DFT results

Q: What does r2SCAN+rVV10 give for a gain peak (mostly the bend of OH bonded to Si and Zn) in the infrared difference spectrum (after less before, reacting groups only, field normal to the surface, 20 cm-1 line width) of the step Zn-O-H* + Hf(NMe2)4 → Zn-O-Hf(NMe2)3* + HNMe2 (earlier: ZnMe2 binds at O-H and loses Me as CH4, then H2O replaces the grafted group's Me with OH, releasing CH4) on alpha-cristobalite SiO2 (101) surface carrying 4.9 × 10¹⁴ single silanols/cm² (in-plane cell area of 1.6 nm²) (remark: not checked against measurements; the product may have lower forms)?
A: The IR intensity gain per cell, expressed as a single line of equal peak height is 28 km/mol.

Task: estimate the r2SCAN+rVV10 result for a gain peak (mostly the rock of CH3 bonded to N) in the infrared difference spectrum (after less before, reacting groups only, field normal to the surface, 20 cm-1 line width) of the step N-H* + Hf(NMe2)4 → N-Hf(NMe2)3* + HNMe2 on β-Si3N4(10-10) with NH2 and NH coverages of 4.5 and 4.5 nm⁻² (in-plane cell area of 1.3 nm²) (remark: not checked against measurements; the product may have lower forms).
Answer: IR intensity gain per cell, expressed as a single line of equal peak height 22 km/mol

Task: estimate the r2SCAN+rVV10 result for a gain peak (mostly the Sn-H stretch of SnH bonded to three Si) in the infrared difference spectrum (after less before, reacting groups only, field normal to the surface, 20 cm-1 line width) of the step AsH3(g) → AsH2* + H* (at the two atoms of one dimer (bare Si and bare Sn)) on clean Si(001)-2×1 (2.4 nm² cell) (remark: not checked against measurements; the product may have lower forms).
Answer: IR intensity gain per cell, expressed as a single line of equal peak height 33 km/mol

Q: What does r2SCAN+rVV10 give for a gain peak (mostly the O-H stretch of weakly hydrogen-bonded OH bonded to Ge) in the infrared difference spectrum (after less before, reacting groups only, field normal to the surface, 20 cm-1 line width) of the step O-H* + HfCl4 → O-HfCl3* + HCl on OH/H-terminated Ge(100)-(2×1) (one of each per dimer, all OH on the same side of the dimer row) (in-plane cell area of 1.3 nm²) (remark: not checked against measurements; the product may have lower forms)?
A: The IR intensity gain per cell, expressed as a single line of equal peak height is 9.1 km/mol.